Calculated properties

Compound  Space group  Functional  Remark  Formation energy from the elements [eV atom⁻¹]
V5Cr  P63/mmc  DFT-LDA  doubtful: it includes the strain energy of another functional's geometry  0.09